Compound	System	Functional	Result
m-HfO2	F-on-O substitution paired with a Lu-on-Hf substitution, charge -1, spin 1/2, on the O site with 3 Hf at a mean 2.08 Å, about C1 symmetry, nucleus: Hf with 7 O at 2.05 to 2.24 Å, 3.38 Å from the atom with the most spin	r2SCAN on HSE06 geometries	N↑ − N↓ in the atom's Voronoi cell 0.033 electrons
4H-SiC	B-on-Si substitution paired with a Sc-on-Si substitution, 4H polytype, charge -1, spin 1/2, on the hexagonal site of Si and the quasi-cubic site of Si, about Cs symmetry, nucleus: Sc with 5 C at 2.09 to 2.81 Å, part of the defect, 2.15 Å from the atom with the most spin	HSE06 hybrid DFT	N↑ − N↓ in the atom's Voronoi cell 0.108 electrons; integrated s spin density inside the atomic PAW sphere 0.009 electrons; atomic p spin population ρp (PAW sphere) 0.031 electrons; d contribution to the site's PAW-sphere spin magnetisation 0.101 electrons